Calculated properties

Formula, Space group, Functional, Formation energy [eV/atom]
Ca2MnTeO6, #148, r²SCAN+U, -2.4